Calculated properties

LDA predicts that ScAlAs2 (P3m1) has a calculated minimum direct band gap of 1.551 eV.
GW (G0W0@PBE) gives ZnSe a calculated minimum direct band gap of 2.140 eV. In the lab, it shows a band gap of 2.8 eV (0 K).